Simulation summary

DFT (r2SCAN) gives Sb substituting for N (site 3 of 4) in Ga3N2P in Cm (1 in 12) a unit-cell edge length a of 12.89 Å, a b of 3.475 Å, a c-axis lattice parameter of 8.213 Å, an average distance from the impurity site to the 4 nearest atoms of 2.459 Å and a relative change in volume per atom of 6.034 %.

rVV10 gives N at the S position (N_{S}) (site 4 of 8) in Ta₂WSnS₈ in P1, no. 1 (1 out of 16) a unit-cell edge length a of 3.381 Å, a b of 5.853 Å, a c-axis lattice parameter of 12.89 Å, an average distance from the impurity site to the 3 nearest atoms of 2.065 Å and a relative change in volume per atom of -0.041 %.